Relaxed structures from a DFT study of C on Si's site at the Si core of the Frank partial of vacancy type in SiC (P63mc)

They can include metastable forms and reference structures, such as a clean host or a free molecule. Learned potentials proposed many of the starting structures, and made any amorphous part.

The defect in the dipole's cell (C361Si359, charge -2), relaxed in r2SCAN:
720
Lattice="15.9459 -19.0004 0.0069 16.0182 19.0004 0.1043 0 0 12.3107" pbc="T T T"
C 14.198 -6.486 0.045
C 19.488 -6.545 0.06
Si 15.986 -5.927 0.059
Si 21.246 -5.859 0.066
C 16.036 -4.058 0.087
C 21.28 -4.001 0.068
C 10.708 -3.708 0.061
Si 17.804 -3.434 0.086
Si 12.55 -3.335 0.091
C 17.877 -1.565 0.11
Si 16.139 -0.933 0.128
Si 21.389 -0.91 0.088
C 16.117 0.931 0.147
C 21.257 0.908 0.141
Si 19.541 1.536 0.131
C 8.987 2.864 0.114
C 14.292 3.412 0.142
C 19.494 3.413 0.114
Si 10.733 3.748 0.144
Si 21.263 3.961 0.103
Si 16.035 4.055 0.126
C 10.688 5.607 0.109
Si 7.118 5.748 0.064
C 21.28 5.836 0.091
C 16.01 5.932 0.106
Si 12.458 6.379 0.108
Si 17.775 6.565 0.097
C 7.128 7.655 0.063
C 12.466 8.258 0.091
C 17.767 8.462 0.083
Si 10.659 8.689 0.084
Si 15.991 9.08 0.085
C 10.659 10.569 0.066
C 12.69 -1.51 0.166
Si 10.98 -0.87 0.221
Si 14.388 1.551 0.178
C 11.039 0.919 0.278
Si 9.22 1.023 0.389
Si 6.35 0.229 1.224
C 7.996 -3.32 1.407
Si 4.45 -2.308 1.425
C 4.489 -0.359 1.354
Si 0.782 0.322 1.448
C 16.784 -16.753 1.486
C 18.62 -14.2 1.525
C 13.239 -14.034 1.518
Si 15.032 -13.487 1.524
Si 20.407 -13.517 1.548
C 15.046 -11.567 1.547
C 9.733 -11.102 1.527
Si 13.287 -10.822 1.542
C 7.944 -8.391 1.506
Si 11.514 -8.148 1.541
C 6.162 -5.677 1.481
Si 7.968 -5.228 1.465
C 2.62 -2.903 1.456
C 6.348 2.285 1.48
Si 2.662 2.877 1.478
C 20.404 -11.586 1.573
Si 18.609 -10.994 1.562
C 18.601 -9.095 1.577
C 13.268 -8.928 1.555
C 23.924 -8.746 1.602
Si 16.832 -8.454 1.574
Si 22.119 -8.302 1.594
C 16.848 -6.566 1.594
C 22.117 -6.439 1.605
C 11.52 -6.264 1.555
Si 18.617 -5.933 1.601
Si 13.341 -5.831 1.585
Si 23.863 -5.706 1.607
C 18.659 -4.064 1.618
C 13.4 -3.981 1.625
C 23.836 -3.896 1.615
Si 15.187 -3.415 1.63
Si 20.416 -3.399 1.616
Si 9.816 -3.012 1.603
Si 25.462 -2.949 1.562
C 29.059 -2.929 1.569
C 20.506 -1.546 1.629
Si 24.221 -1.067 1.605
Si 18.746 -0.934 1.645
C 30.894 -0.305 1.576
C 25.294 0.46 1.565
Si 27.187 0.529 1.582
C 27.378 2.523 1.603
Si 29.187 3.025 1.603
Si 8.037 3.308 1.628
C 22.101 3.343 1.643
Si 23.89 3.766 1.603
C 8.03 5.219 1.615
C 23.939 5.63 1.61
C 18.642 5.928 1.637
Si 25.757 5.992 1.621
Si 9.778 6.101 1.64
Si 15.127 6.539 1.643
Si 20.423 6.492 1.629
C 9.798 7.985 1.625
Si 7.983 8.378 1.605
C 15.119 8.428 1.627
C 20.418 8.383 1.618
Si 23.994 8.712 1.617
Si 13.325 8.952 1.626
Si 18.657 9.071 1.619
C 13.308 10.855 1.61
C 18.638 10.974 1.607
Si 11.498 11.326 1.596
Si 22.201 11.408 1.605
Si 16.854 11.634 1.607
C 11.471 13.254 1.575
C 16.834 13.557 1.593
Si 13.196 14.105 1.587
Si 18.631 14.172 1.584
Si 14.942 16.759 1.566
C 15.278 -1.552 1.668
Si 13.553 -0.914 1.701
C 13.563 0.928 1.729
C 18.68 0.926 1.669
Si 22.198 1.473 1.697
Si 16.956 1.56 1.681
C 11.677 3.323 1.693
C 16.894 3.439 1.665
Si 13.411 3.992 1.678
Si 18.649 4.046 1.652
C 13.37 5.844 1.65
C 9.949 -1.18 1.791
Si 11.826 1.507 1.79
C 8.762 -0.071 2.038
C 7.28 -0.563 2.607
Si 7.176 -2.513 2.901
Si 3.56 0.303 2.928
C 14.047 -16.69 3.033
Si 15.871 -16.099 3.032
Si 8.846 -7.855 3.045
C 8.832 -5.952 3.022
Si 5.308 -4.951 3.012
C 5.34 -3.005 2.974
C 1.715 -0.325 2.973
C 3.586 2.236 3.007
Si 5.402 2.907 3.029
C 15.918 -14.171 3.058
Si 17.713 -13.556 3.068
Si 12.384 -13.298 3.06
C 17.72 -11.636 3.094
C 12.389 -11.38 3.077
Si 15.944 -10.968 3.09
Si 21.266 -10.883 3.121
Si 10.637 -10.574 3.068
C 15.938 -9.072 3.107
C 21.253 -8.997 3.128
C 10.601 -8.678 3.074
Si 14.18 -8.364 3.1
Si 19.475 -8.432 3.123
Si 24.797 -8.033 3.144
C 14.198 -6.486 3.122
C 19.482 -6.547 3.14
C 24.797 -6.167 3.144
Si 15.986 -5.927 3.136
Si 21.237 -5.861 3.145
Si 10.661 -5.573 3.094
Si 26.509 -5.24 3.138
C 10.709 -3.708 3.138
Si 22.991 -3.305 3.149
C 26.479 -3.319 3.117
Si 28.141 -2.316 3.126
C 23.149 -1.42 3.146
C 28.077 -0.267 3.122
Si 29.956 0.355 3.121
Si 24.452 1.26 3.086
C 24.714 3.097 3.141
Si 26.544 3.317 3.145
C 5.384 4.871 3.08
Si 7.118 5.748 3.142
C 7.129 7.654 3.141
C 10.662 10.576 3.143
C 21.302 10.841 3.145
C 15.967 10.985 3.148
Si 14.166 11.564 3.146
Si 19.535 11.582 3.143
C 14.131 13.504 3.132
C 19.523 13.505 3.127
Si 15.914 14.192 3.128
C 15.882 16.119 3.111
Si 17.712 16.751 3.097
C 16.036 -4.058 3.163
C 21.254 -4.002 3.158
Si 17.805 -3.434 3.163
Si 12.551 -3.335 3.168
C 17.878 -1.565 3.185
C 12.692 -1.51 3.244
Si 16.14 -0.933 3.205
Si 21.354 -0.9 3.179
C 16.116 0.931 3.225
C 21.239 0.917 3.221
Si 19.529 1.542 3.21
C 8.987 2.864 3.192
C 14.291 3.412 3.22
C 19.491 3.418 3.192
Si 10.733 3.748 3.221
Si 21.261 3.963 3.181
Si 16.035 4.056 3.203
C 26.61 5.25 3.159
C 10.688 5.607 3.186
C 21.28 5.838 3.168
C 16.009 5.932 3.183
Si 23.081 6.31 3.154
Si 12.459 6.38 3.186
Si 17.775 6.566 3.175
C 23.078 8.195 3.155
C 12.467 8.26 3.169
C 17.766 8.463 3.161
Si 10.661 8.693 3.16
Si 21.323 8.944 3.155
Si 15.99 9.081 3.162
Si 10.981 -0.87 3.299
Si 14.387 1.551 3.256
C 11.04 0.919 3.355
Si 9.221 1.023 3.467
Si 6.35 0.229 4.302
C 4.488 -0.359 4.431
Si 7.968 -5.228 4.542
C 7.996 -3.32 4.484
C 2.614 -2.903 4.534
Si 4.447 -2.308 4.503
Si 0.782 0.323 4.526
C 16.785 -16.752 4.564
C 18.62 -14.2 4.603
C 13.24 -14.034 4.595
Si 15.033 -13.487 4.601
Si 20.406 -13.518 4.627
C 15.046 -11.567 4.624
C 9.733 -11.1 4.605
Si 18.609 -10.995 4.64
Si 13.288 -10.821 4.62
C 13.268 -8.927 4.633
C 7.944 -8.392 4.584
Si 11.514 -8.148 4.619
C 11.521 -6.264 4.633
C 6.162 -5.677 4.558
C 25.29 0.467 4.639
C 6.348 2.285 4.558
Si 2.662 2.877 4.556
C 20.403 -11.589 4.651
C 18.599 -9.096 4.656
C 23.924 -8.746 4.68
Si 16.831 -8.455 4.652
Si 22.119 -8.303 4.671
C 16.845 -6.567 4.673
C 22.117 -6.439 4.682
Si 18.613 -5.934 4.681
Si 13.342 -5.831 4.663
Si 23.864 -5.702 4.682
C 18.648 -4.065 4.7
C 13.401 -3.981 4.703
C 23.843 -3.888 4.685
Si 15.19 -3.416 4.709
Si 20.4 -3.4 4.699
Si 9.816 -3.012 4.681
Si 25.48 -2.947 4.684
C 29.094 -2.926 4.673
C 15.281 -1.552 4.746
C 20.487 -1.547 4.717
Si 24.216 -1.063 4.676
Si 18.736 -0.933 4.728
C 30.897 -0.304 4.655
Si 27.185 0.529 4.661
C 18.674 0.927 4.749
C 27.377 2.524 4.68
Si 29.187 3.025 4.681
Si 8.037 3.308 4.706
C 22.1 3.347 4.721
C 16.893 3.44 4.743
Si 23.887 3.778 4.688
Si 18.648 4.048 4.731
C 8.03 5.219 4.693
C 23.939 5.639 4.692
C 13.371 5.845 4.728
C 18.642 5.929 4.715
Si 25.757 5.995 4.699
Si 9.778 6.103 4.718
Si 15.127 6.539 4.721
Si 20.424 6.493 4.707
C 9.799 7.988 4.703
Si 7.983 8.378 4.682
C 15.12 8.427 4.705
C 20.418 8.383 4.696
Si 23.994 8.712 4.695
Si 13.327 8.95 4.705
Si 18.656 9.071 4.697
C 13.313 10.851 4.689
C 18.637 10.974 4.685
Si 11.504 11.317 4.684
Si 22.2 11.408 4.682
Si 16.852 11.635 4.685
C 11.483 13.232 4.677
C 16.83 13.558 4.671
Si 13.203 14.103 4.674
Si 18.628 14.172 4.662
Si 14.954 16.76 4.657
Si 13.554 -0.914 4.779
C 13.563 0.928 4.807
Si 22.195 1.477 4.767
Si 16.952 1.561 4.76
C 11.678 3.323 4.771
Si 13.411 3.992 4.756
C 9.949 -1.18 4.868
Si 11.827 1.507 4.868
C 8.762 -0.07 5.116
C 7.28 -0.562 5.685
Si 7.176 -2.513 5.978
Si 3.56 0.303 6.006
C 14.047 -16.69 6.111
Si 15.871 -16.099 6.109
C 15.918 -14.171 6.136
Si 17.713 -13.556 6.146
Si 12.384 -13.298 6.138
Si 10.637 -10.574 6.146
Si 8.846 -7.855 6.122
C 8.832 -5.952 6.099
Si 5.308 -4.951 6.089
C 5.34 -3.005 6.051
C 1.716 -0.325 6.052
C 3.586 2.236 6.085
Si 5.402 2.907 6.106
C 17.72 -11.636 6.173
C 12.389 -11.38 6.155
Si 15.944 -10.968 6.168
Si 21.266 -10.883 6.198
C 15.938 -9.072 6.185
C 21.253 -8.997 6.205
C 10.601 -8.678 6.152
Si 14.18 -8.364 6.179
Si 19.475 -8.432 6.2
Si 24.797 -8.033 6.221
C 14.198 -6.486 6.201
C 19.482 -6.547 6.217
C 24.797 -6.167 6.221
Si 15.986 -5.927 6.215
Si 21.237 -5.861 6.221
Si 10.661 -5.573 6.171
Si 26.509 -5.24 6.23
C 16.036 -4.058 6.245
C 21.254 -4.002 6.233
C 10.709 -3.708 6.216
Si 17.805 -3.434 6.246
Si 12.551 -3.335 6.246
Si 22.991 -3.305 6.222
C 26.479 -3.319 6.247
Si 28.142 -2.316 6.221
C 23.149 -1.42 6.222
C 28.079 -0.268 6.202
Si 29.957 0.355 6.199
Si 24.454 1.259 6.17
C 24.715 3.097 6.22
Si 26.545 3.317 6.223
C 5.384 4.871 6.158
C 26.61 5.25 6.236
Si 7.118 5.748 6.219
C 21.28 5.837 6.248
Si 23.081 6.31 6.236
C 7.129 7.654 6.219
C 23.078 8.195 6.234
C 12.467 8.26 6.247
C 17.766 8.463 6.239
Si 10.661 8.693 6.241
Si 21.323 8.944 6.233
Si 15.99 9.081 6.241
C 10.662 10.576 6.228
C 21.302 10.841 6.223
C 15.967 10.985 6.227
Si 14.166 11.564 6.227
Si 19.535 11.582 6.221
C 14.132 13.504 6.219
C 19.522 13.505 6.203
Si 15.914 14.192 6.211
C 15.882 16.119 6.201
Si 17.712 16.751 6.18
C 17.878 -1.565 6.271
C 12.692 -1.51 6.321
Si 16.14 -0.933 6.286
Si 21.354 -0.9 6.256
C 16.116 0.931 6.305
C 21.24 0.916 6.295
Si 19.53 1.542 6.287
Si 14.387 1.551 6.335
C 8.987 2.864 6.27
C 14.292 3.412 6.298
C 19.491 3.418 6.269
Si 10.733 3.748 6.299
Si 21.262 3.962 6.26
Si 16.035 4.056 6.282
C 10.688 5.607 6.264
C 16.01 5.932 6.262
Si 12.459 6.38 6.264
Si 17.775 6.566 6.253
Si 10.981 -0.87 6.376
C 11.04 0.919 6.433
Si 9.221 1.023 6.544
Si 6.35 0.229 7.379
C 4.489 -0.359 7.509
C 16.784 -16.753 7.641
C 6.162 -5.677 7.635
Si 7.968 -5.228 7.62
C 7.996 -3.32 7.562
C 2.62 -2.903 7.612
Si 4.45 -2.308 7.58
Si 0.782 0.322 7.604
C 6.348 2.285 7.635
Si 2.662 2.877 7.634
C 18.62 -14.2 7.681
C 13.24 -14.034 7.673
Si 15.033 -13.487 7.679
Si 20.407 -13.517 7.705
C 15.046 -11.567 7.702
C 20.404 -11.587 7.73
C 9.733 -11.101 7.682
Si 18.609 -10.994 7.718
Si 13.287 -10.822 7.698
C 18.601 -9.095 7.735
C 13.268 -8.927 7.711
Si 16.832 -8.454 7.73
C 7.944 -8.391 7.662
Si 22.119 -8.302 7.748
Si 11.514 -8.148 7.697
C 11.52 -6.264 7.711
Si 13.341 -5.831 7.741
Si 24.221 -1.067 7.748
C 30.894 -0.305 7.734
C 25.299 0.459 7.71
Si 27.19 0.529 7.738
C 16.834 13.557 7.749
Si 18.631 14.172 7.74
Si 14.943 16.759 7.748
C 23.924 -8.746 7.758
C 16.848 -6.566 7.752
C 22.117 -6.439 7.758
Si 18.617 -5.933 7.76
Si 23.863 -5.706 7.758
C 18.659 -4.063 7.783
C 13.4 -3.981 7.781
C 23.836 -3.896 7.755
Si 15.188 -3.416 7.787
Si 20.417 -3.399 7.783
Si 9.816 -3.012 7.758
Si 25.462 -2.949 7.806
C 29.061 -2.929 7.778
C 15.278 -1.552 7.825
C 20.507 -1.546 7.805
Si 18.747 -0.934 7.811
C 18.681 0.926 7.828
Si 22.203 1.471 7.839
Si 16.957 1.56 7.839
C 27.378 2.523 7.757
Si 29.188 3.026 7.759
Si 8.037 3.308 7.783
C 11.677 3.323 7.848
C 22.102 3.341 7.799
C 16.894 3.439 7.821
Si 23.891 3.766 7.772
Si 13.411 3.992 7.834
Si 18.65 4.046 7.809
C 8.03 5.219 7.77
C 23.94 5.63 7.774
C 13.37 5.844 7.806
C 18.642 5.927 7.794
Si 25.757 5.992 7.777
Si 9.778 6.101 7.795
Si 15.126 6.539 7.799
Si 20.423 6.492 7.785
C 9.798 7.985 7.78
Si 7.983 8.378 7.76
C 15.119 8.428 7.783
C 20.418 8.383 7.774
Si 23.994 8.712 7.773
Si 13.325 8.952 7.783
Si 18.657 9.071 7.775
C 13.308 10.855 7.768
C 18.638 10.974 7.762
Si 11.498 11.326 7.773
Si 22.201 11.408 7.76
Si 16.854 11.634 7.763
C 11.471 13.254 7.779
Si 13.197 14.105 7.762
C 9.949 -1.18 7.946
Si 13.553 -0.914 7.857
C 13.563 0.928 7.886
Si 11.826 1.507 7.946
C 8.762 -0.07 8.193
C 7.28 -0.562 8.762
C 5.341 -3.005 9.129
Si 7.177 -2.513 9.056
C 1.717 -0.325 9.129
Si 3.561 0.304 9.084
C 14.047 -16.689 9.189
Si 15.871 -16.098 9.187
C 15.918 -14.171 9.214
Si 17.713 -13.555 9.224
Si 12.383 -13.3 9.215
C 12.388 -11.382 9.233
Si 15.944 -10.968 9.246
Si 10.637 -10.574 9.224
C 10.601 -8.678 9.23
Si 8.846 -7.855 9.2
C 8.831 -5.952 9.177
Si 10.661 -5.573 9.249
Si 5.309 -4.951 9.167
C 3.586 2.237 9.163
Si 5.402 2.907 9.184
C 5.384 4.871 9.236
C 17.72 -11.635 9.25
Si 21.267 -10.88 9.278
C 15.938 -9.071 9.263
C 21.256 -8.991 9.286
Si 14.18 -8.364 9.256
Si 19.477 -8.43 9.279
Si 24.796 -8.034 9.301
C 14.198 -6.486 9.278
C 19.488 -6.545 9.297
C 24.793 -6.169 9.299
Si 15.986 -5.927 9.292
Si 21.246 -5.859 9.3
Si 26.482 -5.218 9.336
C 16.036 -4.058 9.321
C 21.28 -4.001 9.323
C 10.708 -3.708 9.294
Si 17.804 -3.434 9.322
Si 12.55 -3.335 9.324
Si 23.026 -3.312 9.304
Si 28.091 -2.306 9.335
C 17.877 -1.565 9.346
C 23.203 -1.443 9.321
Si 21.39 -0.91 9.348
C 28.081 -0.26 9.283
Si 29.957 0.355 9.277
Si 24.464 1.214 9.257
C 8.987 2.864 9.347
C 24.718 3.067 9.307
Si 26.544 3.31 9.302
C 19.495 3.413 9.347
Si 21.264 3.96 9.338
C 26.608 5.245 9.314
C 10.688 5.607 9.342
Si 7.118 5.748 9.297
C 21.281 5.836 9.325
C 16.01 5.931 9.339
Si 23.081 6.31 9.312
Si 12.458 6.379 9.341
Si 17.775 6.565 9.331
C 7.128 7.655 9.296
C 23.078 8.195 9.311
C 12.466 8.258 9.325
C 17.767 8.462 9.317
Si 10.659 8.689 9.318
Si 21.323 8.944 9.311
Si 15.991 9.08 9.318
C 10.659 10.568 9.304
C 21.302 10.841 9.3
C 15.97 10.984 9.304
Si 14.169 11.562 9.304
Si 19.536 11.582 9.298
C 14.139 13.5 9.294
C 19.524 13.505 9.281
Si 15.919 14.191 9.287
C 15.893 16.118 9.275
Si 17.717 16.751 9.255
C 12.69 -1.51 9.399
Si 16.139 -0.933 9.363
C 16.117 0.931 9.382
C 21.259 0.908 9.376
Si 19.542 1.536 9.366
Si 14.388 1.551 9.412
C 14.292 3.412 9.376
Si 10.733 3.748 9.376
Si 16.035 4.055 9.359
C 26.326 -3.277 9.482
Si 10.98 -0.87 9.454
C 11.039 0.919 9.511
Si 9.22 1.023 9.622
Si 6.351 0.229 10.457
C 7.996 -3.32 10.64
C 4.489 -0.358 10.587
C 16.785 -16.752 10.719
C 7.944 -8.391 10.739
C 6.162 -5.677 10.713
Si 7.968 -5.228 10.698
C 2.621 -2.903 10.69
Si 4.45 -2.308 10.658
Si 0.783 0.323 10.682
C 6.348 2.285 10.713
Si 2.662 2.877 10.711
C 18.62 -14.2 10.758
C 13.238 -14.036 10.751
Si 15.032 -13.488 10.757
Si 20.407 -13.517 10.782
C 15.045 -11.567 10.78
C 20.404 -11.587 10.807
C 9.733 -11.102 10.76
Si 18.609 -10.994 10.795
Si 13.287 -10.822 10.775
C 18.601 -9.095 10.811
C 13.268 -8.928 10.789
C 23.926 -8.747 10.836
Si 16.832 -8.454 10.807
Si 22.128 -8.29 10.827
Si 11.514 -8.149 10.774
C 16.848 -6.566 10.828
C 22.137 -6.413 10.837
C 11.52 -6.264 10.788
Si 18.616 -5.932 10.836
Si 13.341 -5.831 10.819
Si 23.896 -5.67 10.838
C 23.988 -3.816 10.84
Si 9.816 -3.012 10.836
C 25.404 -2.976 10.839
C 29.094 -2.929 10.829
Si 24.354 -1.269 10.83
C 30.897 -0.304 10.81
C 25.321 0.353 10.793
Si 27.196 0.526 10.815
C 27.376 2.519 10.836
Si 29.186 3.023 10.836
Si 23.891 3.768 10.843
C 8.029 5.219 10.848
C 23.939 5.631 10.847
Si 7.982 8.377 10.838
C 13.314 10.847 10.844
C 18.639 10.973 10.84
Si 11.504 11.312 10.84
Si 22.201 11.408 10.838
Si 16.855 11.634 10.84
C 11.486 13.221 10.833
C 16.836 13.556 10.827
Si 13.203 14.099 10.83
Si 18.633 14.172 10.817
Si 14.955 16.759 10.812
C 18.656 -4.063 10.856
C 13.4 -3.981 10.858
Si 15.187 -3.415 10.864
Si 20.412 -3.4 10.855
C 15.278 -1.553 10.902
C 20.501 -1.549 10.873
Si 13.553 -0.914 10.934
Si 18.745 -0.934 10.884
C 18.683 0.925 10.904
Si 22.215 1.473 10.925
Si 16.958 1.56 10.915
Si 8.037 3.308 10.861
C 11.677 3.323 10.926
C 22.103 3.342 10.877
C 16.895 3.439 10.898
Si 13.411 3.992 10.912
Si 18.651 4.045 10.886
C 13.37 5.844 10.883
C 18.643 5.926 10.871
Si 25.756 5.991 10.854
Si 9.778 6.1 10.873
Si 15.127 6.538 10.876
Si 20.423 6.491 10.862
C 9.797 7.984 10.858
C 15.121 8.425 10.86
C 20.418 8.382 10.851
Si 23.994 8.712 10.851
Si 13.328 8.948 10.86
Si 18.657 9.071 10.853
C 9.948 -1.18 11.023
C 13.563 0.928 10.963
Si 11.826 1.507 11.023
C 8.761 -0.07 11.271
C 7.28 -0.562 11.84
Si 7.177 -2.513 12.134
Si 5.309 -4.951 12.245
C 26.325 -3.276 12.192
C 5.341 -3.005 12.207
C 1.717 -0.325 12.207
Si 3.561 0.304 12.161
C 3.586 2.237 12.24
C 14.047 -16.69 12.266
Si 15.871 -16.099 12.264
C 15.918 -14.171 12.291
Si 17.713 -13.555 12.301
Si 12.382 -13.3 12.293
C 17.72 -11.635 12.328
C 12.387 -11.382 12.31
Si 15.944 -10.968 12.323
Si 10.637 -10.575 12.301
C 15.938 -9.072 12.34
C 10.601 -8.678 12.307
Si 14.18 -8.364 12.333
Si 8.846 -7.855 12.278
C 8.831 -5.952 12.254
Si 10.661 -5.573 12.327
Si 26.482 -5.217 12.342
Si 28.089 -2.306 12.322
Si 24.462 1.212 12.3
Si 5.402 2.907 12.262
C 5.384 4.871 12.313
C 15.892 16.118 12.348
Si 17.717 16.751 12.332
Si 21.267 -10.88 12.352
C 21.256 -8.991 12.358
Si 19.477 -8.43 12.355
Si 24.796 -8.034 12.374
C 24.793 -6.168 12.376
Si 23.026 -3.311 12.378
C 23.203 -1.441 12.357
C 28.079 -0.26 12.351
Si 29.956 0.355 12.353
C 24.717 3.066 12.365
Si 26.543 3.31 12.378
C 26.608 5.245 12.392
Si 23.081 6.31 12.388
C 23.078 8.195 12.388
Si 21.323 8.944 12.388
C 21.302 10.841 12.378
C 15.97 10.984 12.382
Si 14.169 11.562 12.38
Si 19.536 11.582 12.376
C 14.139 13.5 12.368
C 19.524 13.505 12.359
Si 15.919 14.191 12.363
